Calculated properties

crystal; case; method; remark; electron-impact total ionization cross section (TICS) at 100 eV [Å²]; electron-impact total ionization cross section (TICS) at 200 eV [Å²]; electron-impact total ionization cross section (TICS) at 500 eV [Å²]; electron-impact total ionization cross section (TICS) at 1000 eV [Å²]
gaseous InCl3(NHMe2); name: trichloro(dimethylamine)indium; binary-encounter-Bethe (BEB) theory on G0W0 levels//ωB97X-D3(BJ); not checked against measurements; 21.8; 17.3; 10.2; 6.24
gaseous Si(CF3)F2; name: difluoro(trifluoromethyl)silicon; binary-encounter-Bethe (BEB) theory on G0W0 levels//ωB97X-D3(BJ); not checked against measurements; 9.63; 8.81; 5.81; 3.70
gaseous SnCl4(SMe2); name: tetrachloro(dimethyl sulfide)tin; binary-encounter-Bethe (BEB) theory on G0W0 levels//ωB97X-D3(BJ); not checked against measurements; 25.9; 19.7; 11.2; 6.68
gaseous AlH3(NMe3); name: trihydrido(trimethylamine)aluminium; binary-encounter-Bethe (BEB) theory on G0W0 levels//ωB97X-D3(BJ); not checked against measurements; 14.8; 11.5; 6.59; 3.96